Simulation summary

| Compound | Case | Method | Remark | Result |
|---|---|---|---|---|
| bare GaN (101̄0) substrate | O atom (in C5HF6O2; bonded to C, and to Ga of the surface; O-C 1.38 Å, O-surface Ga 1.89 Å) of reacted hexafluoroacetylacetone (enol) (split into C5HF6O2 (on Ga and N) and H (on N)), surface concentration Γ = 1.01 nm⁻² | r2SCAN ΔSCF on r2SCAN+rVV10 geometries | not checked against measurements; other products may be lower | core-level O 1s binding-energy shift relative to O bonded to C in gaseous Hhfac -3.13 eV; initial-state part of the O 1s shift (relative to O bonded to C in gaseous Hhfac) -1.65 eV; final-state part of the O 1s core-level shift relative to O bonded to C in gas-phase Hhfac -1.48 eV |
| Ti₃AlC(001)–amorphous HfO₂–Ti₃AlC(001) junction | O atom (bonded to 2 Hf at 1.91 to 1.99 Å with an angle of 122°; 2.2 Å from the defect's centre; 2.3 Å into the amorphous HfO2 from the electrode's outer plane) at a Ti vacancy (in the electrode's outer plane) in a stack | r2SCAN ΔSCF | atoms' shifts narrowly missed their lab check; one small model of the interface; the stack's own moments are left out; the shift's zero is unsure by a few tenths of an eV | ΔBE(O 1s) vs. the defect-free a-HfO₂ average at 3–5.5 Å from the metal -0.58 eV |
| amorphous In-Zn oxide (In:Zn = 1:3) | O atom (of a hydroxyl; neighbours Zn at 2.12 Å (which has 4 O), In at 2.21 Å (6 O), In at 2.27 Å (4 O); H at 0.969 Å; 0.97 Å from the defect) at an O vacancy holding two H (charge +2; as one H on metal and a hydroxyl; the missing O was bonded to 1 In and 3 Zn; nearest metals In at 1.9 Å, Zn at 2.2 Å, Zn at 2.2 Å, Zn at 2.3 Å and In at 3.3 Å) | r2SCAN ΔSCF | a learned potential made the glass; without the cell's charged background, about 0.2 eV higher per unit of positive charge | O 1s XPS binding energy shift vs. the mean over O atoms in the defect-free film 2.00 eV |
| amorphous In-Ga-Zn oxide (In:Ga:Zn = 1:1:2) | O atom (of a hydroxyl; neighbours Zn at 1.99 Å (which has 4 O), In at 2.27 Å (6 O), In at 2.36 Å (6 O); H at 0.967 Å; 0.97 Å from the defect) at interstitial H (charge +1; as a hydroxyl; nearest metals Zn at 2.4 Å, In at 2.6 Å, In at 2.7 Å, Zn at 2.9 Å and Zn at 3.0 Å) | HSE06 ΔSCF on r2SCAN geometries | a learned potential made the glass; without the cell's charged background, about 0.2 eV higher per unit of positive charge | O 1s XPS binding energy shift vs. the mean over O atoms in the defect-free film 1.81 eV |
| SiO₂(101) (α-cristobalite, single SiOH: 4.9 nm⁻²) | O atom (in C4H13N2OSi; bonded to H and Si; accepting an H bond from O, donating an H bond to O) of the adsorbed product of the step O-SiH(NMe2)2* + H2O2 → O-Si(NMe2)2(OH)* + H2O (earlier: SiH(NMe2)3 binds at O-H and loses NMe2 as HNMe2), surface concentration Γ = 0.61 nm⁻² | HSE06 ΔSCF on r2SCAN+rVV10 geometries | not checked against measurements; the product may have lower forms | O 1s BE shift (ref. O bound to H and O in H₂O₂ gas) -2.39 eV |
| amorphous Al2O3 on amorphous InGaZn4O7 | O atom (bonded to 1 H at 0.97 Å, 3 Zn at 2.07 to 2.27 Å and 1 In at 2.39 Å; bonded to the added H; 7.0 Å into the amorphous InGaZn4O7 from the interface) at N on O's site with added H (charge +5; spin moment 1 μB; 6.7 Å into the amorphous InGaZn4O7 from the interface) in a stack | PBEsol ΔSCF on HSE06 geometries | atoms' shifts narrowly missed their lab check; one small model of the interface; the mean of any spin-split line; includes a wider rearrangement of the stack; an unsure alignment; atoms move off their sites | O 1s XPS peak shift toward higher binding energy from the average position inside the amorphous InGaZn₄O₇ before the defect is introduced 1.86 eV |
| amorphous In-Ga mixed oxide with a molar In-to-Ga ratio of 1:1 | O atom (neighbours Ga at 1.83 Å (which has 5 O), Ga at 1.88 Å (5 O), Ga at 1.99 Å (6 O); 2.65 Å from the defect) at interstitial H (charge -1; as H on metal; nearest metals Ga at 1.5 Å, In at 2.3 Å, Ga at 3.2 Å, In at 3.3 Å and Ga at 3.3 Å) | LAK ΔSCF on r2SCAN geometries | not checked against measurements; a learned potential made the glass; usually not the lowest form at this charge; without the cell's charged background, about 0.2 eV higher per unit of positive charge | O 1s XPS binding energy shift vs. the mean over O atoms in the defect-free film 0.30 eV |
| amorphous Ga-Zn mixed oxide with a molar Ga-to-Zn ratio of 1:5 | O atom (of a hydroxyl; neighbours Zn at 1.98 Å (which has 4 O), Zn at 2.12 Å (4 O), Zn at 2.25 Å (3 O); H at 0.994 Å; 0.99 Å from the defect) at interstitial H (charge -1; as a hydroxyl; nearest metals Zn at 2.5 Å, Zn at 2.5 Å, Zn at 2.8 Å, Zn at 2.9 Å and Ga at 3.0 Å) | LAK ΔSCF on r2SCAN geometries | a learned potential made the glass; metals trap two of the electrons, and in HSE06 such forms are almost never as stable as charge +1; includes a lasting rearrangement of the glass; without the cell's charged background, about 0.2 eV higher per unit of positive charge | O 1s XPS binding energy shift vs. the mean over O atoms in the defect-free film 1.76 eV |
| amorphous In-Ga oxide (In:Ga = 1:5) | O atom (neighbours Ga at 1.94 Å (which has 3 O), Ga at 1.94 Å (5 O), In at 2.12 Å (6 O); 3.54 Å from the defect) at an O vacancy (charge 0; the missing O was bonded to 3 Ga; nearest metals Ga at 1.9 Å, Ga at 2.2 Å, Ga at 2.4 Å, Ga at 2.6 Å and Ga at 3.9 Å) | LAK ΔSCF on r2SCAN geometries | not checked against measurements; a learned potential made the glass | O 1s XPS binding energy shift vs. the mean over O atoms in the defect-free film -1.06 eV |
| Pt(111) (clean surface) | O atom (bonded to C; O-C 1.17 Å; one of 3 alike) of intact adsorbed Mo(CO)6, surface concentration Γ = 0.94 nm⁻² | RPBE ΔSCF on r2SCAN+rVV10 geometries | not checked against measurements; at best metastable, as a reacted form is lower | core-level shift (CLS) of O 1s, after addition of the surface's pre-adsorption work function, with respect to O bound to C in the free hexacarbonylmolybdenum(0) molecule -2.75 eV |
| Ge(100)-(2×1) with two H atoms per dimer, one at each end | O atom (in OH; bonded to H, and to Ge of the surface) of reacted atomic O (turned into OH (with H from the slab, on Ge)), surface concentration Γ = 0.78 nm⁻² | HSE06 ΔSCF on r2SCAN+rVV10 geometries | not checked against measurements; other products may be lower | O 1s CLS relative to O coordinated to 2 H in an isolated H₂O molecule -4.01 eV |
| SiO₂/GaN system (polar GaN orientations) | O atom (bonded to 1 Si at 1.59 Å and 1 Ga at 1.81 Å with an angle of 125°; 4.3 Å from the defect's centre; 1.0 Å into the amorphous SiO2 from the interface at the Ga face (0001) of GaN) at an N vacancy with added O (charge -1; 1.4 Å into the GaN from the interface at the Ga face (0001) of GaN) in a stack | r2SCAN ΔSCF on HSE06 geometries | atoms' shifts narrowly missed their lab check; one small model of the interface | O 1s XPS peak shift toward higher binding energy from the average position inside the amorphous SiO₂ before the defect is introduced -2.13 eV |
| all-amorphous HfO₂-on-SiO₂ stack | O atom (bonded to 3 Hf at 2.05 to 2.37 Å; 5.3 Å from the defect's centre; 2.5 Å into the amorphous HfO2 from the interface) at interstitial H (charge -1; 1.8 Å into the amorphous SiO2 from the interface) in a stack | HSE06 ΔSCF | atoms' shifts narrowly missed their lab check; one small model of the interface | EB(O 1s, with defect) − EB(O 1s, same atom without defect) -0.14 eV |
| orthorhombic Hf0.5Zr0.5O2 between TiN(111) electrodes with 5.6 more O per nm² | O atom (bonded to 3 Ti at 1.99 to 2.36 Å and 1 Hf at 2.10 Å; 2.2 Å from the defect's centre; 1.2 Å outside the electrode's outer plane that the polarization points towards) at interstitial F (2.4 Å into the orthorhombic Hf0.5Zr0.5O2 from the electrode's outer plane that the polarization points towards) in a stack | PBEsol ΔSCF on r2SCAN geometries | atoms' shifts narrowly missed their lab check; one small model of the interface; the oxide has a head-to-head domain wall | EB(O 1s, with defect) − EB(O 1s, same atom without defect) -0.66 eV; O 1s core-level shift in the initial-state approximation, with respect to the same atom in the absence of the defect -0.64 eV; final-state (screening) contribution to the O 1s binding energy shift relative to the same atom in the defect-free structure -0.02 eV |
| amorphous phase of In-Ga-Zn-O with 1:4:1 cation stoichiometry | O atom (neighbours Ga at 1.84 Å (which has 4 O), Ga at 1.97 Å (3 O), In at 2.14 Å (6 O); 2.52 Å from the defect) at an O vacancy with one H 2.6 Å away (charge -1; as H on metal; the missing O was bonded to 1 In and 2 Ga; the metals nearest to the vacant site are Ga at 1.4 Å, In at 1.9 Å, Ga at 2.1 Å, Zn at 3.1 Å and Ga at 3.4 Å) | HSE06 ΔSCF on r2SCAN geometries | not checked against measurements; a learned potential made the glass; metals trap two of the electrons, and in HSE06 such forms are almost never as stable as charge +1; without the cell's charged background, about 0.2 eV higher per unit of positive charge | O 1s XPS binding energy shift vs. the mean over O atoms in the defect-free film -0.26 eV |
| amorphous HfO₂/monolayer MoS₂ stack | O atom (bonded to 3 Hf at 1.97 to 2.23 Å; 3.8 Å from the defect's centre; 4.2 Å into the amorphous HfO2 from the interface) at an O vacancy with added F (charge +1; 1.0 Å into the amorphous HfO2 from the interface) in a stack | PBEsol ΔSCF on HSE06+D3(BJ) geometries | atoms' shifts narrowly missed their lab check; one small model of the interface | EB(O 1s, with defect) − EB(O 1s, same atom without defect) 0.41 eV; O 1s core-level shift in the initial-state approximation, with respect to the same atom in the absence of the defect 0.38 eV; final-state (screening) contribution to the O 1s binding energy shift relative to the same atom in the defect-free structure 0.03 eV |
| amorphous HfO₂/monolayer WS₂ stack | O atom (bonded to 2 Hf at 1.89 to 2.07 Å with an angle of 144°; 0.0 Å from the defect's centre; 2.0 Å into the amorphous HfO2 from the interface) at an O dangling bond (backed by one Hf) (charge -1; 2.0 Å into the amorphous HfO2 from the interface) in a stack | PBEsol ΔSCF on HSE06+D3(BJ) geometries | atoms' shifts narrowly missed their lab check; one small model of the interface | O 1s XPS peak shift toward higher binding energy from the average position inside the amorphous HfO₂ before the defect is introduced -1.34 eV; initial-state contribution to the O 1s core-level shift relative to the mean line position inside defect-free amorphous HfO₂ -1.25 eV; core-hole screening part of the oxygen 1s XPS peak shift from the mean position inside the defect-free amorphous HfO₂ layer -0.09 eV |
| hydroxylated monoclinic HfO2(001), with 7.6 bridging OH per nm² | O atom (bonded to H and C; donating an H bond to O) of intact adsorbed acetylacetone (enol), coverage 0.95 per nm² | HSE06 ΔSCF on r2SCAN+rVV10 geometries | not checked against measurements; at best metastable, as a reacted form is lower | core-electron binding-energy shift of O 1s relative to O bonded to H and C in Hacac vapour -0.67 eV |
| bixbyite yttrium(III) oxide | V_Y–Ge_Y, charge -2, on the Y site with 6 O at 2.28 Å and the Y site with 6 O at 2.25 to 2.33 Å, atom: O with 1 Ge at 1.80 Å and 2 Y at 2.28 to 2.36 Å, 1.8 Å from the defect | PBEsol ΔSCF on r2SCAN geometries | such values missed their lab check | ΔBE(O 1s) vs. defect-free bulk 0.18 eV |
| (2×2)-O/Ru(0001) (0.25 ML, hcp hollow) | O atom (bonded to N) of intact adsorbed Co(CO)3(NO), surface concentration Γ = 0.99 nm⁻² | PBEsol ΔSCF on r2SCAN+rVV10 geometries | not checked against measurements | ΔBE(O 1s) vs. O bonded to N in Co(CO)₃(NO)(g) (adsorbate-free surface work function Φ added) -2.37 eV |
| amorphous In-Zn mixed oxide with a molar In-to-Zn ratio of 1:5 | O atom (neighbours Zn at 1.90 Å (which has 4 O), Zn at 1.93 Å (4 O), Zn at 1.97 Å (3 O), In at 2.22 Å (6 O); 3.11 Å from the defect) at interstitial H (charge -1; as H on metal; nearest metals Zn at 1.6 Å, In at 1.9 Å, Zn at 2.2 Å, Zn at 3.1 Å and In at 3.2 Å) | r2SCAN ΔSCF | not checked against measurements; a learned potential made the glass; usually not the lowest form at this charge; includes a lasting rearrangement of the glass; without the cell's charged background, about 0.2 eV higher per unit of positive charge | O 1s XPS binding energy shift vs. the mean over O atoms in the defect-free film 0.22 eV |
| glassy InGaZnO₄ | O atom (neighbours Ga at 1.81 Å (which has 4 O), Zn at 1.97 Å (5 O), In at 2.12 Å (4 O); 3.86 Å from the defect) at interstitial H (charge -1; as H on metal; nearest metals In at 1.8 Å, In at 2.2 Å, Zn at 2.4 Å, Ga at 3.1 Å and Ga at 3.3 Å) | HSE06 ΔSCF on r2SCAN geometries | not checked against measurements; a learned potential made the glass; usually not the lowest form at this charge; includes a lasting rearrangement of the glass; without the cell's charged background, about 0.2 eV higher per unit of positive charge | O 1s XPS binding energy shift vs. the mean over O atoms in the defect-free film -0.15 eV |
| amorphous phase of In-Ga-Zn-O with 3:2:1 cation stoichiometry | O atom (neighbours Ga at 1.87 Å (which has 5 O), In at 2.11 Å (6 O), In at 2.12 Å (6 O)), pristine, quenched model 7 | r2SCAN ΔSCF | not checked against measurements; a learned potential made the glass | O 1s XPS binding energy shift vs. the mean over O atoms in the defect-free film -0.28 eV |
| ZrO₂/SiO₂/Si(001) | O atom (bonded to 3 Zr at 1.94 to 2.27 Å; 2.5 Å from the defect's centre; 3.4 Å into the amorphous ZrO2 from the SiO2/ZrO2 interface nearest the channel's lower face) at interstitial O (charge -2; 3.2 Å into the amorphous ZrO2 from the SiO2/ZrO2 interface nearest the channel's lower face) in a stack | PBEsol ΔSCF on HSE06 geometries | atoms' shifts narrowly missed their lab check; one small model of the interface; includes a wider rearrangement of the stack; without the defect, a final state kept from drawing electrons into an empty level | EB(O 1s, with defect) − EB(O 1s, same atom without defect) -0.42 eV; O 1s core-level shift in the initial-state approximation, with respect to the same atom in the absence of the defect -0.44 eV; final-state (screening) contribution to the O 1s binding energy shift relative to the same atom in the defect-free structure 0.02 eV |